Calculated properties

Task: estimate the HSE06-D3(BJ)//r2SCAN+rVV10 result for the reaction Zr* + 4 F* + 3 SiI4(g) → Zr vacancy + ZrFI3(g) + 3 SiFI3(g) at a top Zr atom (originally bonded to 6 F) on β-ZrF4 (100) surface (1.54 nm² slab cell) (remark: r2SCAN+rVV10 missed its lab check on which materials etch).
Answer: total reaction energy per atom removed 2.59 eV

Q: What does RPBE//r2SCAN+rVV10 give for the reaction Al* + 3 F* + 2 NH3(g) → Al vacancy + AlF3(NH3)2(g) at a top Al atom (originally bonded to 2 O and 2 F) on non-crystalline Al2O3 with 7.2 F atoms per square nanometre (1.11 nm² slab cell) (remark: not checked against measurements; one patch of a glass that a learned potential made; the surface is metastable, as it has a lower form)?
A: The total reaction energy per atom removed is -0.36 eV.

Q: What does ωB97M-V//r2SCAN+rVV10 give for the etch reaction ZrF4(s) + CH4(g) → ZrF3(CH3)(g) + HF(g) of bulk ZrF4 (C2/c) (remark: only r2SCAN+rVV10 has a lab check's verdict)?
A: The total reaction energy per atom removed is 4.95 eV.

Q: What does HSE06-D3(BJ)//r2SCAN+rVV10 give for the reaction Cd* + 2 F* + Hhfac(g) → Cd vacancy + CdF(hfac)(g) + HF(g) at a top Cd atom (originally bonded to 7 F) on (111) facet of CdF2 (1.50 nm² slab cell) (remark: r2SCAN+rVV10 missed its lab check on which materials etch)?
A: The total reaction energy per atom removed is 3.76 eV.

Task: estimate the HSE06-D3(BJ)//r2SCAN+rVV10 result for the reaction Ni* + 2 Cl* + CH4(g) → NiCl(CH3)(g) + HCl(g) at the added Ni atom (originally bonded to 4 Cl) on NiCl2(10-14) carrying one additional NiCl2 formula unit (1.44 nm² slab cell) (remark: r2SCAN+rVV10 missed its lab check on which materials etch).
Answer: total reaction energy per atom removed 3.27 eV

Q: What does rev-vdW-DF2//r2SCAN+rVV10 give for the reaction Zr* + 4 F* + 2 CH3OH(g) → Zr vacancy + ZrF2(OCH3)2(g) + 2 HF(g) at a top Zr atom (originally bonded to already come out onto the surface, 6.4 Å from its site, and has 6 F) on fluorinated m-ZrO2(-111) with 18.0 F/nm² (reconstructed surface, 1.33 nm² cell) (remark: r2SCAN+rVV10 missed its lab check on which materials etch; the surface has many rebuilt forms, and lower ones may exist; the surface is metastable, as it has a lower form)?
A: The total reaction energy per atom removed is 2.78 eV.

Task: estimate the r2SCAN+rVV10 result for the reaction Co* + 2 Cl* + 2 NMe3(g) → Co vacancy + CoCl2(NMe3)2(g) at a top Co atom (originally bonded to 5 Cl) on CoCl2(10-14) (1.49 nm² cell) (remark: not checked against measurements).
Answer: total reaction energy per atom removed 0.09 eV

Task: estimate the RPBE//r2SCAN+rVV10 result for the reaction Hf* + 4 F* + 3 Sn(acac)2(g) → Hf vacancy + HfF(acac)3(g) + 3 SnF(acac)(g) at a top Hf atom (originally bonded to 5 F and 1 O) on amorphous HfO2 with 6.7 F per nm² (1.19 nm² cell) (remark: r2SCAN+rVV10 missed its lab check on which materials etch; one patch of a glass that a learned potential made; the surface is metastable, as it has a lower form).
Answer: total reaction energy per atom removed 0.79 eV

Task: estimate the rev-vdW-DF2//r2SCAN+rVV10 result for the etch reaction SrF2(s) + H(Me2amd)(g) → SrF(Me2amd)(g) + HF(g) (Me2amd = N,N'-dimethylacetamidinate) of bulk SrF2 crystal (Fm-3m) (remark: only r2SCAN+rVV10 has a lab check's verdict).
Answer: total reaction energy per atom removed 4.61 eV

Task: estimate the HSE06-D3(BJ)//r2SCAN+rVV10 result for the reaction Ca* + 2 F* + 2 NH3(g) → Ca vacancy + CaF2(NH3)2(g) at a top Ca atom (originally bonded to 7 F) on (111) facet of CaF2 (1.52 nm² slab cell) (remark: not checked against measurements).
Answer: total reaction energy per atom removed 4.62 eV

Task: estimate the HSE06-D3(BJ)//r2SCAN+rVV10 result for the reaction In* + 3 F* + 2 H(Me2amd)(g) → In vacancy + InF(Me2amd)2(g) + 2 HF(g) (Me2amd = N,N'-dimethylacetamidinate) at a top In atom (originally bonded to 6 F) on (01-12) facet of InF3 (1.17 nm² slab cell) (remark: r2SCAN+rVV10 missed its lab check on which materials etch).
Answer: total reaction energy per atom removed 3.95 eV

Task: estimate the r2SCAN+rVV10 result for the reaction Hf* + 4 F* + NH3(g) → Hf vacancy + HfF4(NH3)(g) at a top Hf atom (originally bonded to 6 F) on amorphous HfF4 (1.39 nm² slab cell) (remark: not checked against measurements; one site of one small amorphous model).
Answer: total reaction energy per atom removed 1.87 eV